Calculated properties

According to SevenNet-0 (machine-learned potential), GeSi3 (space group Pmn21) has a lowest ω$_{opt}$(Γ) (< 0 if imaginary) of 98.02 cm^-1. At the GGA-PBEsol level, In$_2$SiGeO$_7$ (space group Cm) (-1.6% [001] uniaxial strain) shows a mean atomic volume of 12 Å^3/atom. At the SevenNet-0 (machine-learned potential) level, rock salt cadmium selenide (Pnma symmetry before optimization) (remark: doubtful: it includes the strain energy of another functional's geometry) shows a formation energy of -0.5 eV/atom. Measurements on CdSe (P63mc) find a formation enthalpy of -136.4 kJ/mol, or -0.7068 eV/atom. According to SevenNet-0 (machine-learned potential), GeSi2N4 (space group P21/m) (-0.5% uniaxial strain along [001]) has a strain-induced change in total energy of 0.237 meV per atom and a stress along the uniaxial loading direction (positive for tension) of -1.337 GPa. According to r²SCAN, Au$_9$InSn$_2$ (space group P2) (+1.2% (001) biaxial strain) has a mean atomic volume of 19 Å^3/atom. At the GGA-PBEsol level, Pb$_2$Sn$_4$Se$_3$Te$_3$ (space group P2/m) (-1.2% (001) biaxial strain) shows a unit-cell parameter a of 7.442 Å, a lattice parameter b of 4.314 Å, a length of lattice vector c of 10.85 Å, a mass per unit volume of 7.192 g/cm3, an avg. NN distance r$_{NN}$ of 3.027 Å and a minimum first-shell coordination distance d$_{min}$ of Te of 3.082 Å. According to GGA-PBE, GaAlN$_2$ (space group Cm) (ordering with Cm symmetry, 44% of pairs unlike) has an energy measured from that of the Cm ordering with an unlike-pair fraction of 56% of 1.454 meV per atom. According to PET-OMAD-S (machine-learned potential), ZrNbCN (space group P4mm) (ordering with P4mm symmetry, 17% of pairs unlike) has a mean atomic volume of 11 Å^3/atom.